First-principles data

With r²SCAN+rVV10 on rev-vdW-DF2 geometries, we obtain for an ordered monolayer of the carboxylic acid C7H5F9O2 (R-COOH → RCOO* + ½ H2, R = 1H,1H,2H,2H-perfluorohexyl) on clean (100) facet of TiN (3.74 molecules/nm², 2 per cell) (remark: not checked against measurements) a monolayer formation energy per molecule from the uncoated substrate and the vapor (negative values favorable) of -3.00 eV and a substrate workfunction (WF) before SAM deposition of 2.80 eV.

Calculations on an ordered monolayer of the phosphonic acid C4H11O3P (R-PO(OH)2 → RPO3H* + H*, R = butyl, H* on a surface anion) on bare rutile SnO2(110) (2.33 molecules per nm², 1 per cell) with BEEF-vdW on rev-vdW-DF2 geometries (remark: not checked against measurements; sensitive to the slab's thickness; protons moved, so the layer isn't quite the equation's product) yield a monolayer formation energy per molecule from the uncoated substrate and the vapor (negative values favorable) of -3.30 eV.

Calculations on an ordered monolayer of the sulfonic acid C6H6O3S (R-SO3H → RSO3* + H*, R = phenyl, H* on a surface anion) on bare tetragonal SrTiO3(001), SrO-ended (4.95 molecules/nm², 3 per cell) with BEEF-vdW on rev-vdW-DF2 geometries (remark: not checked against measurements; includes a rearrangement of the surface) yield a monolayer formation energy per molecule from the uncoated substrate and the vapor (negative values favorable) of -2.24 eV.

With rev-vdW-DF2, we obtain for an ordered monolayer of the thiol C4H10S (R-SH → RS* + H*, R = butyl, H* on a surface anion) on uncovered (0001) surface of the hexagonal phase of La<sub>2</sub>O<sub>3</sub> (2.99 molecules/nm², 2 per cell) (remark: not checked against measurements; includes a rearrangement of the surface) a monolayer formation energy per molecule from the uncoated substrate and the vapor (negative values favorable) of -1.37 eV and a SAM formation energy per area vs the unfunctionalized surface and gas-phase precursor (favorable when negative) of -4.1 eV/nm².

With r²SCAN+rVV10 on rev-vdW-DF2 geometries, we obtain for an ordered monolayer of the phosphonic acid C11H26NO3P (R-PO(OH)2 → RPO3H* + ½ H2, R = 11-aminoundecyl) on Co(0001) (clean surface) (3.17 molecules/nm², 1 per cell) (remark: not checked against measurements) a monolayer formation energy per molecule from the uncoated substrate and the vapor (negative values favorable) of -2.76 eV and a substrate workfunction (WF) before SAM deposition of 5.11 eV.

With rev-vdW-DF2, we obtain for an ordered monolayer of the amine C8H19N (R-NH2 → RNH2*, R = octyl) on Rh(111) (clean surface) (4.02 molecules/nm², 1 per cell) (remark: not checked against measurements) a monolayer formation energy per molecule from the uncoated substrate and the vapor (negative values favorable) of -1.71 eV, a SAM formation energy per area vs the unfunctionalized surface and gas-phase precursor (favorable when negative) of -6.9 eV/nm² and a substrate workfunction (WF) before SAM deposition of 5.46 eV.

With optB88-vdW on rev-vdW-DF2 geometries, we obtain for an ordered monolayer of the aminosilane C16H21NSi (O-H* + R-SiMe2(NMe2) → O-SiMe2R* + HNMe2, R = biphenyl-4-yl) on 4H-SiC(0001), with one OH on each top Si atom (2.04 molecules per nm², 1 per cell) (remark: not checked against measurements; on the hexagonally stacked one of this polytype's two terraces; the reference surface relaxed to a lower form) a monolayer formation energy per molecule from the uncoated substrate and the vapor (negative values favorable) of -1.07 eV.

With BEEF-vdW on rev-vdW-DF2 geometries, we obtain for an ordered monolayer of the carboxylic acid C13H23F3O2 (R-COOH → RCOO* + ½ H2, R = 12,12,12-trifluorododecyl) on bare Al(111) (3.63 molecules per nm², 1 per cell) (remark: not checked against measurements; a thicker slab binds a little more weakly) a monolayer formation energy per molecule from the uncoated substrate and the vapor (negative values favorable) of -2.59 eV.

With rev-vdW-DF2, we obtain for an ordered monolayer of the carboxylic acid C11H5F17O2 (R-COOH → RCOO* + ½ H2, R = 1H,1H,2H,2H-perfluorodecyl) on bare RuAl(110) (2.28 molecules per nm², 2 per cell) (remark: not checked against measurements; r2SCAN+rVV10's magnetism here may be an artefact) a monolayer formation energy per molecule from the uncoated substrate and the vapor (negative values favorable) of -1.92 eV, a SAM formation energy per area vs the unfunctionalized surface and gas-phase precursor (favorable when negative) of -4.4 eV/nm² and a substrate workfunction (WF) before SAM deposition of 4.95 eV.

Calculations on an ordered monolayer of the thiol C6HF5S (R-SH → RS* + ½ H2, R = pentafluorophenyl) on Ir(111) (clean surface) (3.14 molecules/nm², 2 per cell) with optB88-vdW on rev-vdW-DF2 geometries (remark: not checked against measurements; a thicker slab probably binds a little more strongly; a ring has leant over, and binds through its carbons) yield a monolayer formation energy per molecule from the uncoated substrate and the vapor (negative values favorable) of -1.92 eV.

Calculations on an ordered monolayer of the phosphonic acid C4H11O3P (R-PO(OH)2 → RPO3H* + ½ H2, R = butyl) on bare CoSi2(111), ending in a Si-Co-Si trilayer (4.1 molecules/nm², 2 per cell) with rev-vdW-DF2 (remark: not checked against measurements; a packing that reacted further is lower, so the layer may not last) yield a monolayer formation energy per molecule from the uncoated substrate and the vapor (negative values favorable) of -2.27 eV and a SAM formation energy per area vs the unfunctionalized surface and gas-phase precursor (favorable when negative) of -9.3 eV/nm².

Calculations on an ordered monolayer of the thiol C4H10S (R-SH → RS* + ½ H2, R = butyl) on clean (100) facet of TiC (3.57 molecules/nm², 1 per cell) with optB88-vdW on rev-vdW-DF2 geometries (remark: not checked against measurements) yield a monolayer formation energy per molecule from the uncoated substrate and the vapor (negative values favorable) of -1.25 eV.

With BEEF-vdW on rev-vdW-DF2 geometries, we obtain for an ordered monolayer of the carboxylic acid C8H8O2 (R-COOH → RCOO* + H*, R = benzyl, H* on a surface anion) on clean (111) facet of Cu<sub>2</sub>O (4.84 molecules/nm², 3 per cell) (remark: not checked against measurements; a non-stoichiometric surface may be more stable; not every molecule is bonded to the surface; protons moved, so the layer isn't quite the equation's product; includes a rearrangement of the surface) a monolayer formation energy per molecule from the uncoated substrate and the vapor (negative values favorable) of -1.17 eV.

Calculations on an ordered monolayer of the carboxylic acid C9H18O2 (R-COOH → RCOO* + ½ H2, R = octyl) on Cu(110) (clean surface) (3.72 molecules/nm², 1 per cell) with r²SCAN+rVV10 on rev-vdW-DF2 geometries (remark: not checked against measurements; a thicker slab binds a little more weakly) yield a monolayer formation energy per molecule from the uncoated substrate and the vapor (negative values favorable) of -2.01 eV.

Calculations on an ordered monolayer of the amine C6H7N (R-NH2 → RNH2*, R = phenyl) on clean (10-10) facet of GaN (3.04 molecules/nm², 1 per cell) with rev-vdW-DF2 (remark: not checked against measurements; protons moved, so the layer isn't quite the equation's product) yield a monolayer formation energy per molecule from the uncoated substrate and the vapor (negative values favorable) of -2.63 eV and a SAM formation energy per area vs the unfunctionalized surface and gas-phase precursor (favorable when negative) of -8.0 eV/nm².

Calculations on an ordered monolayer of the phosphonic acid C4H11O3P (R-PO(OH)2 → RPO3* + H2, R = butyl) on bare Ta(110) (4.35 molecules per nm², 1 per cell) with optB88-vdW on rev-vdW-DF2 geometries (remark: not checked against measurements) yield a monolayer formation energy per molecule from the uncoated substrate and the vapor (negative values favorable) of -4.38 eV.

Calculations on an ordered monolayer of the carboxylic acid C8H8O2 (R-COOH → RCOO* + H*, R = benzyl, H* on a surface anion) on pristine anatase TiO<sub>2</sub>(101) (2.58 molecules/nm², 1 per cell) with optB88-vdW on rev-vdW-DF2 geometries (remark: not checked against measurements) yield a monolayer formation energy per molecule from the uncoated substrate and the vapor (negative values favorable) of -2.04 eV.

Calculations on an ordered monolayer of the phosphonic acid C10H6F17O3P (R-PO(OH)2 → RPO3H* + ½ H2, R = 1H,1H,2H,2H-perfluorodecyl) on bare WC(0001), ending in W (2.73 molecules/nm², 1 per cell) with rev-vdW-DF2 (remark: not checked against measurements) yield a monolayer formation energy per molecule from the uncoated substrate and the vapor (negative values favorable) of -3.24 eV, a SAM formation energy per area vs the unfunctionalized surface and gas-phase precursor (favorable when negative) of -8.8 eV/nm² and a substrate workfunction (WF) before SAM deposition of 5.11 eV.

Calculations on an ordered monolayer of the thiol C18H38S (R-SH → RS* + ½ H2, R = octadecyl) on unpassivated θ-TaN(0001), Ta-terminated (3.84 molecules/nm², 2 per cell) with r²SCAN+rVV10 on rev-vdW-DF2 geometries (remark: not checked against measurements; the uncoated surface has a lower, rebuilt form) yield a monolayer formation energy per molecule from the uncoated substrate and the vapor (negative values favorable) of -4.73 eV.

Calculations on an ordered monolayer of the phosphonic acid C6H7O3P (R-PO(OH)2 → RPO3H* + ½ H2, R = phenyl) on Pd(111) (clean surface) (5.09 molecules/nm², 2 per cell) with rev-vdW-DF2 (remark: not checked against measurements; r2SCAN+rVV10's magnetism here may be an artefact; without spin, though the layer may be magnetic) yield a monolayer formation energy per molecule from the uncoated substrate and the vapor (negative values favorable) of -1.21 eV and a SAM formation energy per area vs the unfunctionalized surface and gas-phase precursor (favorable when negative) of -6.1 eV/nm².

With BEEF-vdW on rev-vdW-DF2 geometries, we obtain for an ordered monolayer of the alcohol C12H26O (R-OH → RO* + H*, R = dodecyl, H* on a surface anion) on bare wurtzite ZnO(10-10) (2.98 molecules per nm², 1 per cell) (remark: not checked against measurements) a monolayer formation energy per molecule from the uncoated substrate and the vapor (negative values favorable) of -1.80 eV.

Calculations on an ordered monolayer of the phosphonic acid C12H27O3P (R-PO(OH)2 → RPO3* + H2, R = dodecyl) on Ag(111) (clean surface) (3.97 molecules/nm², 2 per cell) with optB88-vdW on rev-vdW-DF2 geometries (remark: not checked against measurements) yield a monolayer formation energy per molecule from the uncoated substrate and the vapor (negative values favorable) of -1.19 eV.

Calculations on an ordered monolayer of the silanetriol C7H10O3Si (O-H* + R-Si(OH)3 → O-Si(OH)2R* + H2O, R = benzyl) on OH-terminated α-quartz SiO<sub>2</sub>(0001) with 9.7 geminal OH groups per nm² (3.25 molecules/nm², 2 per cell) with rev-vdW-DF2 (remark: not checked against measurements; the silanes aren't cross-linked) yield a monolayer formation energy per molecule from the uncoated substrate and the vapor (negative values favorable) of -0.71 eV and a SAM formation energy per area vs the unfunctionalized surface and gas-phase precursor (favorable when negative) of -2.3 eV/nm².

With optB88-vdW on rev-vdW-DF2 geometries, we obtain for an ordered monolayer of the alkene C6H12 (C-H* + R-CH=CH2 → C-CH2CH2R*, R = butyl) on diamond(111), with one H on each top C atom (5.21 molecules per nm², 2 per cell) (remark: not checked against measurements) a monolayer formation energy per molecule from the uncoated substrate and the vapor (negative values favorable) of -0.75 eV.

With r²SCAN+rVV10 on rev-vdW-DF2 geometries, we obtain for an ordered monolayer of the alcohol C4H10O (R-OH → RO* + ½ H2, R = butyl) on Mo(110) (clean surface) (4.09 molecules/nm², 2 per cell) (remark: not checked against measurements) a monolayer formation energy per molecule from the uncoated substrate and the vapor (negative values favorable) of -2.06 eV and a substrate workfunction (WF) before SAM deposition of 4.77 eV.

With optB88-vdW on rev-vdW-DF2 geometries, we obtain for an ordered monolayer of the carboxylic acid C3H6O2 (R-COOH → RCOO* + ½ H2, R = ethyl) on bare Au(111) (5.49 molecules per nm², 2 per cell) (remark: not checked against measurements; without the herringbone reconstruction) a monolayer formation energy per molecule from the uncoated substrate and the vapor (negative values favorable) of -0.06 eV.

With rev-vdW-DF2, we obtain for an ordered monolayer of the carboxylic acid C7HF5O2 (R-COOH → RCOO* + H*, R = pentafluorophenyl, H* on a surface anion) on unmodified HfO<sub>2</sub>(-111) in the monoclinic phase (3.44 molecules/nm², 3 per cell) (remark: not checked against measurements) a monolayer formation energy per molecule from the uncoated substrate and the vapor (negative values favorable) of -2.79 eV and a SAM formation energy per area vs the unfunctionalized surface and gas-phase precursor (favorable when negative) of -9.6 eV/nm².

Calculations on an ordered monolayer of the phosphonic acid C4H11O3P (R-PO(OH)2 → RPO3* + H2, R = butyl) on Pt(111) (clean surface) (5 molecules/nm², 1 per cell) with r²SCAN+rVV10 on rev-vdW-DF2 geometries (remark: not checked against measurements) yield a monolayer formation energy per molecule from the uncoated substrate and the vapor (negative values favorable) of -0.30 eV and a substrate workfunction (WF) before SAM deposition of 5.84 eV.

Calculations on an ordered monolayer of the phosphonic acid C12H27O3P (R-PO(OH)2 → RPO3H* + ½ H2, R = dodecyl) on Ru(10-10) (clean surface) (4.36 molecules/nm², 1 per cell) with rev-vdW-DF2 (remark: not checked against measurements) yield a monolayer formation energy per molecule from the uncoated substrate and the vapor (negative values favorable) of -3.33 eV, a SAM formation energy per area vs the unfunctionalized surface and gas-phase precursor (favorable when negative) of -14.5 eV/nm² and a substrate workfunction (WF) before SAM deposition of 5.11 eV.

Calculations on an ordered monolayer of the amine C4H11N (R-NH2 → RNH2*, R = butyl) on clean (110) facet of RuO<sub>2</sub> (2.55 molecules/nm², 1 per cell) with BEEF-vdW on rev-vdW-DF2 geometries (remark: not checked against measurements; r2SCAN+rVV10's magnetism here may be an artefact; without spin, though the layer may be magnetic) yield a monolayer formation energy per molecule from the uncoated substrate and the vapor (negative values favorable) of -1.86 eV.

With BEEF-vdW on rev-vdW-DF2 geometries, we obtain for an ordered monolayer of the sulfonic acid C6H6O3S (R-SO3H → RSO3* + H*, R = phenyl, H* on a surface anion) on α-Al<sub>2</sub>O<sub>3</sub> (surface orientation (1-102), no adsorbates) (4.11 molecules/nm², 2 per cell) (remark: not checked against measurements) a monolayer formation energy per molecule from the uncoated substrate and the vapor (negative values favorable) of -3.10 eV.

Calculations on an ordered monolayer of the phosphonic acid C18H39O3P (R-PO(OH)2 → RPO3H* + ½ H2, R = octadecyl) on Ni(111) (clean surface) (3.85 molecules/nm², 1 per cell) with optB88-vdW on rev-vdW-DF2 geometries (remark: not checked against measurements) yield a monolayer formation energy per molecule from the uncoated substrate and the vapor (negative values favorable) of -3.57 eV.